compound	space group	case	theory	remark	core-level Al 2p binding-energy shift (relative to the perfect crystal) [eV]
aluminum nitride	-	Al-site Sr, charge -1, atom: Al with 4 N at 1.82 to 1.92 Å, 3.2 Å from the defect	HSE06 ΔSCF on r2SCAN geometries	such values missed their lab check, which had only other elements	-0.68
α-aluminum oxide	R-3c, no. 167	Ga–O defect pair (Ga_Al–O_i), charge -2, atom: Al with 7 O at 1.83 to 2.36 Å, 1.9 Å from the defect	PBEsol ΔSCF on r2SCAN geometries	such values missed their lab check, which had only other elements	-0.61